{"formula": "Mg₂Si(111)/CaGeN₂(001) junction", "xc": "r2SCAN+rVV10", "ideal work of separation [J/m²]": 1.56, "shortest film–substrate distance [angstrom]": 1.85, "interfacial dipole shift [eV]": 0.138}